Simulation summary

[SOGGA] HfTiTe₃ in P2₁/m: atomic volume = 24.5 Å^3/atom
[MACE-MPA-0 (machine-learned potential)] Zr₆Mn₇ in R-3m: G_Hill = 24.73 GPa, polycrystalline Young's modulus (Hill) = 68.33 GPa, elastic stiffness c11 = 128.9 GPa, elastic stiffness c12 = 85.11 GPa, elastic stiffness c13 = 72.17 GPa, elastic stiffness c33 = 149.9 GPa
[PET-MAD-S 1.6 (machine-learned potential)] Y₂Sc₂GeBiTe₂ in P2/m: ΔE_f = -1.25 eV/atom
[SevenNet-0 (machine-learned potential)] Fe₆Co₄PdNi in P4mm (remark: doubtful: it relaxed to a cell whose proportions differ from the given one's by over 8%): G_Hill = 42.36 GPa, polycrystalline Young's modulus (Hill) = 112.4 GPa, elastic stiffness c11 = 162.0 GPa, elastic stiffness c12 = 43.65 GPa, elastic stiffness c13 = 115.2 GPa, elastic stiffness c33 = 172.6 GPa
[r2SCAN+SOC] Ta₄Al₅ in I4/mmm: ΔE_f = -0.29 eV/atom
[HISS] YScN₂ in P-3m1: calculated maximum bandgap in the neighbourhood of the Fermi energy = 1.438 eV, calculated E_LUMO − E_HOMO = 1.438 eV
[hybrid DFT (HSE06)] Fr₂CuF₅ in P4/mmm, neutral fluorine vacancy (5-fold site), 32-atom cell, μ_i = μ_i(pure element) (remark: doubtful: it includes the strain energy of another functional's geometry): ΔE_f = 1.35 eV
[PET-OMat-S (machine-learned potential)] WMnNi₂ in I4/mmm: incompressibility = 192 GPa
[PET-OMAD-S (machine-learned potential)] Ir₂PbGe in Pmc2₁ (remark: doubtful: the cell and its end members may not have kept one structure): ΔH_mix relative to IrGe (Pnma) and IrPb (Pnma) = 100.1 meV per atom
[optB88-vdW] NbPt2 in Fmmm: DOS within ~0.4 eV of E_F = 0.483 states/eV per atom
[evGW0@r2SCAN] Cs₂HfBr₂Cl₃I in Fmm2: calculated band-gap energy = 5.64 eV
[hybrid DFT (HSE06)] LuCu2Si2 in I4/mmm, neutral Si vacancy, 25-atom cell: DOS within ~0.4 eV of E_F = 0.228 states/eV per atom
[PET-MAD-S 1.6 (machine-learned potential)] Ca₂Cu₃ in P-3m1: G_Hill = 19.42 GPa, polycrystalline Young's modulus (Hill) = 49.88 GPa, elastic stiffness c11 = 94.64 GPa, elastic stiffness c12 = 42.41 GPa, elastic stiffness c13 = 11.06 GPa, elastic stiffness c33 = 54.19 GPa
[hybrid DFT (HSE06)] (100) Pt₅Cu surface in C2/m, slab thickness = 17.4 Å: DOS within ~0.2 eV of E_F = 0.747 states/eV per atom
[DFT (r2SCAN)] BeAg2SiTeSe3 in P1: ΔE_f = -0.40 eV/atom
[DFT (PBEsol)] (0001) Sc₂Te₃ surface in R-3c, slab thickness = 6.6 Å: electron affinity χ = 4.36 eV
[DFT-LDA] TiCrMnAl in F-43m, (110) surface, 4.2 Å film (remark: doubtful): DOS within ~0.2 eV of E_F = 1.266 states/eV per atom, spin polarization near the Fermi level = -51.92 %, maximum spin magnetic moment on a single atom = 2.727 Bohr magnetons
[PET-OMAD-S (machine-learned potential)] Hf2NbPd15Si3 in Cmmm: ΔH_mix relative to NbPd₅Si (P4/mmm) and HfPd₅Si (P4/mmm) = -2.962 meV per atom
[hybrid DFT (HSE06)] RbSeS₂ in P1: orientationally averaged effective hole mass (harmonic average) = 0.968 m0
[HSE12] HfS₂ in R-3m, freestanding sheet, layer count 4: calculated minimum direct energy gap = 3.183 eV
[hybrid DFT (HSE06)] Sc₄PSe₂S in P2/m, neutral selenium antisite on the phosphorus site, calculated in a cell of 32 atoms: DOS within ~0.4 eV of E_F = 0.375 states/eV per atom
[DFT (r2SCAN)] Pd₄Cu in I4/mmm: DOS within ~0.4 eV of E_F = 1.435 states/eV per atom
[GAM] TiWP₂ in P-3m1 (remark: doubtful: it relaxed to a cell whose proportions differ from the given one's by over 8%): DOS within ~0.4 eV of E_F = 0.339 states/eV per atom
[HSEsol] Zr8NO2, (10-10) film, about 12 Å thick (on the ordered crystal's own axes), with C for the outermost O: DOS within ~0.2 eV of E_F = 0.461 states/eV per atom